* orthorhombic MgCd4Zn2Te7 [Imm2, No. 44], uniaxial strain ∥ [100]: -2%: PET-MAD-S 1.6 (machine-learned potential) V/N 32.7 Å³/atom